ordered ZrSe1.5S1.5 in Pm by r2SCAN+rVV10 -> mean Bader charge (Zr) 2.02 e, mean Bader charge (Se) -0.79 e, mean Bader charge (S) -0.56 e